Computed values

Task: estimate the the study of doping limits (r2SCAN+rVV10, against HSE06's band edges) result for ordered InSb0.5P0.5 (I-42d).
Answer: n-type doping limit below the conduction-band bottom -0.77 eV and p-type doping limit above the valence-band top -0.62 eV

Q: What does the study of doping limits (r2SCAN+rVV10, against HSE06's band edges) give for Sb2Te3 (Pnma)?
A: The n-type doping limit below the conduction-band bottom is 0.29 eV.

Task: estimate the the study of doping limits (r2SCAN, against HSE06's band edges) result for chalcopyrite AgAlTe2.
Answer: n-type doping limit below the conduction-band bottom 0.92 eV and p-type doping limit above the valence-band top -0.22 eV

Task: estimate the the study of doping limits (r2SCAN, against HSE06's band edges) result for SrRh2O4 (Pmmn).
Answer: n-type doping limit below the conduction-band bottom 1.09 eV and p-type doping limit above the valence-band top -0.08 eV

Q: What does the study of doping limits (r2SCAN, against HSE06's band edges) give for MgSb2O6 (P42/mnm)?
A: The n-type doping limit below the conduction-band bottom is -1.109 eV and the p-type doping limit above the valence-band top is 1.16 eV.

Q: What does the study of doping limits (r2SCAN, against HSE06's band edges) give for LiGeTaO5 (C2/c)?
A: The n-type doping limit below the conduction-band bottom is 1.57 eV.

Task: estimate the the study of doping limits (r2SCAN+rVV10, against HSE06's band edges) result for Pr3Si2S8Cl (C2/c).
Answer: n-type doping limit below the conduction-band bottom 0.80 eV and p-type doping limit above the valence-band top 0.80 eV

Q: What does the study of doping limits (r2SCAN+rVV10, against HSE06's band edges) give for La5C2I9 (P-1)?
A: The n-type doping limit below the conduction-band bottom is -0.34 eV.

Q: What does the study of doping limits (r2SCAN+rVV10, against HSE06's band edges) give for Sc2SiSe4 (Fd-3m)?
A: The n-type doping limit below the conduction-band bottom is 1.32 eV and the p-type doping limit above the valence-band top is 0.96 eV.

Q: What does the study of doping limits (r2SCAN+rVV10, against HSE06's band edges) give for ordered Ga0.75Al0.25P (I-42m)?
A: The n-type doping limit below the conduction-band bottom is -0.30 eV and the p-type doping limit above the valence-band top is -0.40 eV.

Task: estimate the the study of doping limits (r2SCAN, against HSE06's band edges) result for Ga2Se3 (P61).
Answer: n-type doping limit below the conduction-band bottom 0.05 eV and p-type doping limit above the valence-band top -0.07 eV

Task: estimate the the study of doping limits (r2SCAN+rVV10, against HSE06's band edges) result for Al4GeSb2Te (I-42m).
Answer: n-type doping limit below the conduction-band bottom 0.63 eV and p-type doping limit above the valence-band top 0.43 eV